[optB86b-vdW] Sc2IrO6 (space group P42/mnm), Yb substituting for Sc, 1 in 8 (remark: doubtful: it includes the strain energy of another functional's geometry): energy of substitution = -0.22 eV
[HSE06] ordered InTe0.25S0.75 (space group Pm, No. 6), Se at the Te position, substitution level 1/4 (remark: doubtful: it includes the strain energy of another functional's geometry): energy of substitution = -0.58 eV
[r²SCAN] beta-TaNO (space group P21/c, No. 14), (110) surface plane, 7.0 Å thin film: electron affinity χ = 3.46 eV
[r2SCAN+SOC] hafnium zirconium niobium nitride (Hf2Zr2NbN5) (space group I4mm, No. 107), (110) surface plane, 6.7 Å thin film: electron work function = 2.19 eV
[HSE06] CsB3H3 (space group Fm-3m, No. 225), Al at the B position, substitution level 1/24 (remark: doubtful: it includes the strain energy of another functional's geometry): energy of substitution = 1.95 eV
[HSEsol] chalcopyrite cadmium silicon diarsenide (space group I-42d, No. 122): calculated largest energy gap near the Fermi level = 1.594 eV, calculated occupied-unoccupied gap = 1.594 eV [experiment: band gap 1.55 eV (chalcopyrite, at Γ)]
[PBEsol+DMFT] nickel hafnium phosphide (NiHfP2) (space group P4/nmm, No. 129): maximum PM-phase persistent d-shell moment = 0.046 Bohr magnetons, largest equal-time local magnetic moment of any d shell = 0.953 Bohr magnetons
[LDA] SrMg5In6 intermetallic (space group Cmmm, No. 65), (010) surface plane, 7.1 Å thin film (remark: doubtful: it includes the strain energy of another functional's geometry): E_surf = 0.86 J m-2
[HSE06] Cs2AlF5 (space group P4/mmm): calculated largest energy gap near the Fermi level = 7.715 eV, calculated occupied-unoccupied gap = 7.715 eV
[HSE06] hafnium zinc indium carbide (Hf4ZnInC2) (space group P-6m2, No. 187), (11-20) surface plane, 4.9 Å thin film (remark: doubtful: it includes the strain energy of another functional's geometry): E_surf = 2.31 J m-2
[PBEsol] strontium platinum phosphide (SrPt4P6) (space group C2/c, No. 15), Si at the P position (site 3 of 3), substitution level 1/24: energy of substitution = 0.86 eV
[LDA] Pd5AgSe (space group P4/mmm), Pt substituting for Pd (12-fold site), 1 in 20 (remark: doubtful: it includes the strain energy of another functional's geometry): energy of substitution = 0.11 eV
[r2SCAN+SOC] HfTi4N5 (space group I4/mmm), Bi substituting for Hf, 1 in 5 (remark: doubtful: it includes the strain energy of another functional's geometry): energy of substitution = 9.78 eV
[PBEsol] HfTaNb intermetallic (space group P3m1, No. 156), neutral missing Nb atom, vs. pure elements, 27 atoms/cell: formation enthalpy = 2.23 eV
[HSE06] Sr2Ca2Mg intermetallic (space group I4/mmm, No. 139): calculated energy band gap = 0.00 eV
[PET-MAD-S 1.6 (machine-learned potential)] ordered Nb5Mo0.5W0.5 (space group C2/m, No. 12): formation energy per atom = -0.02 eV/atom